We ran r2SCAN meta-GGA on HfMoZrCN2 in Cmcm and found that its average distance from Mo to its 6 nearest neighbors is 2.265 angstrom.
We ran r2SCAN+D3(BJ) on Re2MoS4SeTe in Cm and found that its average distance from Mo to its 6 nearest neighbors is 2.441 angstrom and its average distance from Re to its 6 nearest neighbors is 2.481 angstrom.
We ran r2SCAN+D3(BJ) on Mo2ReS5Te in Cm and found that its average distance from Mo to its 6 nearest neighbors is 2.438 angstrom.
When NbCrMo in Imma is calculated with r2SCAN meta-GGA, the average distance from Mo to its 6 nearest neighbors is 2.554 angstrom.
When Mo3S4SeTe in Cm is calculated with r2SCAN+D3(BJ), the average distance from Mo to its 6 nearest neighbors is 2.476 angstrom.